InGaZnO4 quenched into the amorphous state at 270 K ps⁻¹, Zn atom (bonded to 4 O; 3.96 Å from the defect) at interstitial H (charge +1; as a hydroxyl; nearest metals Ga at 2.5 Å, Zn at 2.5 Å, Ga at 2.7 Å, Ga at 3.4 Å and In at 3.4 Å) by r²SCAN (remark: such values missed their lab check; a learned potential made the glass) => ⁶⁷Zn C_Q -17.0 MHz, electric-field-gradient (EFG) asymmetry η 0.61